{"formula": "chalcopyrite cadmium germanium diphosphide", "case": "gap: HSE06, wavelength: 589, thickness: 500", "xc": "r²SCAN", "theoretical Kane parameter Ep for the transition across the lowest direct bandgap [eV]": 4.37}
{"formula": "KTaMoO6", "sg": "Cmm2", "case": "gap: G0W0, wavelength: 285, thickness: 500", "xc": "r²SCAN", "theoretical Kane parameter Ep for the transition across the lowest direct bandgap [eV]": 0.00}
{"formula": "CdZn2O3", "sg": "Cmc21, no. 36", "xc": "r²SCAN", "theoretical Kane parameter Ep for the transition across the lowest direct bandgap [eV]": 2.90, "theoretical offset of the absorption edge above Eg [eV]": 0.06}
{"formula": "Hg4ScF5", "sg": "Cmmm, no. 65", "xc": "r²SCAN", "theoretical Kane parameter Ep for the transition across the lowest direct bandgap [eV]": 2.49}
{"formula": "CsSbO2", "sg": "C2/c", "xc": "r²SCAN", "theoretical Kane parameter Ep for the transition across the lowest direct bandgap [eV]": 0.32}
{"formula": "KSnSb", "sg": "P63mc, no. 186", "xc": "r2SCAN+rVV10", "theoretical Kane parameter Ep for the transition across the lowest direct bandgap [eV]": 1.64, "theoretical offset of the absorption edge above Eg [eV]": 0.69}
{"formula": "srilankite ZrTi2O6", "xc": "r²SCAN", "theoretical Kane parameter Ep for the transition across the lowest direct bandgap [eV]": 0.06}
{"formula": "Si2P4O3F2", "sg": "P21, no. 4", "case": "gap: G0W0, wavelength: 589, thickness: 500", "xc": "r2SCAN+rVV10", "theoretical Kane parameter Ep for the transition across the lowest direct bandgap [eV]": 2.42}
{"formula": "Bi(NH2)S", "sg": "Immm, no. 71", "xc": "r²SCAN", "theoretical Kane parameter Ep for the transition across the lowest direct bandgap [eV]": 6.21, "theoretical offset of the absorption edge above Eg [eV]": 0.00}
{"formula": "BSeCl", "sg": "Amm2", "xc": "r2SCAN+rVV10", "theoretical Kane parameter Ep for the transition across the lowest direct bandgap [eV]": 2.74}
{"formula": "BaSb2S4", "sg": "C2/m, no. 12", "xc": "r2SCAN+rVV10", "theoretical Kane parameter Ep for the transition across the lowest direct bandgap [eV]": 1.80}
{"formula": "NaCuSe", "sg": "P63/mmc, no. 194", "xc": "r2SCAN+rVV10", "theoretical Kane parameter Ep for the transition across the lowest direct bandgap [eV]": 4.14}